Computed values

According to PBEsol, Sr incorporated on the Ta sublattice (SrTa) (7-fold site) in Ta$_{3}$B$_{4}$ in Immm (sublattice concentration 1/15) has a substitutional energy of 5.3 eV.

At the vdW-DF-cx level, S incorporated on the O sublattice (SO) in ilmenite-type lithium metaniobate (sublattice concentration 1/24) (remark: doubtful: it includes the strain energy of another functional's geometry) shows a substitutional energy of 3.5 eV.

According to PBEsol, Fe incorporated on the Ni sublattice (FeNi) in Ru$_{3}$NiAl$_{4}$ in I4/mmm (sublattice concentration 1/4) has a substitutional energy of 1.0 eV.

According to PBEsol+D3, Ga substituting for Ge in Ag2GeSiTe4 in Fmm2 (1 in 4) (remark: doubtful: it includes the strain energy of another functional's geometry) has a substitutional energy of -0.4 eV.

According to PBEsol, Te incorporated on the Sn sublattice (TeSn) in distrontium stannate (Sr$_{2}$SnO$_{4}$) in P4$_{2}$/ncm (sublattice concentration 1/4) has a substitutional energy of 2.8 eV.

At the HSE06 level, S incorporated on the N sublattice (SN) in Mo$_{3}$Ni$_{2}$N in P4$_{1}$32 (sublattice concentration 1/4) shows a substitutional energy of 2.6 eV.

According to HSE06, Ni substituting for Zn in ZnTe in P6422 (1 in 12) (remark: doubtful: it includes the strain energy of another functional's geometry) has a substitutional energy of 0.8 eV.

According to PBEsol, Sn incorporated on the Sb sublattice (SnSb) (site 3 of 6) in InGa$_{2}$Sb$_{3}$ in P3m1 (sublattice concentration 1/18) has a substitutional energy of 0.5 eV.